NiAs-type TiS, +1.5% shear strain between [11-20] and [1-100]; vdW-DF2 (remark: without LO-TO splitting); highest Γ-point phonon frequency 304 1/cm
Ni$_3$Sn (space group P6$_3$/mmc), +2.4% uniaxial strain along [1-100]; BEEF-vdW (remark: without LO-TO splitting); highest Γ-point phonon frequency 256 1/cm
Li$_2$CrOBr$_5$ (space group Cm); DFT-HSE06 (remark: without LO-TO splitting); highest Γ-point phonon frequency 1134 1/cm
In$_2$NP (space group P3m1); SevenNet-0+D3(BJ) (machine-learned potential) (remark: without LO-TO splitting); highest Γ-point phonon frequency 474 1/cm
Y2CBr2 (space group R-3m); r2SCAN+D3(BJ) (remark: without LO-TO splitting); highest Γ-point phonon frequency 516 1/cm
YGaCO (space group R-3m), -4.5% uniaxial strain along [1-100]; DFT-PBEsol (remark: without LO-TO splitting); highest Γ-point phonon frequency 650 1/cm
Nb5Al (space group Cmmm); PET-OMat-S (machine-learned potential) (remark: without LO-TO splitting); highest Γ-point phonon frequency 313 1/cm
Y$_4$MgZn (space group P4/mmm); DFT-HSE06 (remark: without LO-TO splitting); highest Γ-point phonon frequency 237 1/cm
B11 TiAg, +0.8% uniaxial strain along [110]; EAM (force field) (remark: without LO-TO splitting); highest Γ-point phonon frequency 258 1/cm
CuIn$_3$P$_2$Se$_2$ (space group P-4m2); DFT-r2SCAN (remark: without LO-TO splitting); highest Γ-point phonon frequency 329 1/cm
CaPdCu4 (space group F-43m); DFT-PBEsol (remark: without LO-TO splitting); highest Γ-point phonon frequency 300 1/cm
Pt3Al (space group Pm-3m), +0.8% biaxial strain in the (110) plane; CHGNet 0.3.0 (machine-learned potential) (remark: without LO-TO splitting); highest Γ-point phonon frequency 219 1/cm